Computed values

1. amorphous SiO2 with 4.1 Si-CH3 per nm², N atom (in a molecule with no bond to the surface; bonded to 2 C and Zr; one of 3 alike) of intact adsorbed ZrCp(NMe2)3, coverage 0.69 per nm²: PBEsol ΔSCF on r2SCAN+rVV10 geometries (remark: not checked against measurements; one small patch, and a learned potential made the glass) core-level N 1s binding-energy shift (relative to N bonded to 2 C and Zr in gaseous ZrCp(NMe2)3) -0.58 eV